Calculated properties

reaction HCOOH* → HCO* + OH* on Ru(0001) precovered with 1.3 dmpd per nm², 1.59 nm² cell, dmpd: 2,4-dimethylpentadienyl by harmonic transition-state theory on rev-vdW-DF2 (remark: this method missed its lab check on clean surfaces' barriers; an adsorbed state may be short-lived) -> log10 of the reverse rate constant in s⁻¹ at 300 °C, per site at unit coverages 5.5